DFT (r2SCAN) run on MgSnTe2 (P4/nmm) (remark: doubtful) finished: RI at 589 nm = 3.412
DFT (r2SCAN) run on Mn6BSi2 (P-62m), spins ferromagnetic finished: RI at 589 nm = 3.081, RI at 193 nm = 1.883, absorption index k at 193 nm = 2.220
DFT (r2SCAN) run on L10 NbIr, uniaxially strained by +1% along [001] (remark: doubtful: two programs disagree under PBEsol) finished: RI at 589 nm = 4.604, absorption index k at 589 nm = 3.127
DFT (r2SCAN) run on trigonal Mo₃CrAl₂C₂ (P3m1, no. 156), shear strain of +6.75% between the [11̄00] and [112̄0] directions finished: RI at 589 nm = 2.993, RI at 193 nm = 2.095, absorption index k at 193 nm = 2.836